Task: estimate the DFT (r2SCAN) result for Ru-site Mn in the Σ5 (210)/[001] symmetric tilt GB of RuAl with the CsCl structure (0.84 solute atoms per nm²).
Answer: minimum Mn-Al distance 2.48 Å, minimum Mn-Ru distance 2.53 Å, expansion normal to the boundary relative to the clean boundary -0.01 Å and magnetic moment of the Mn solute 3.50 μB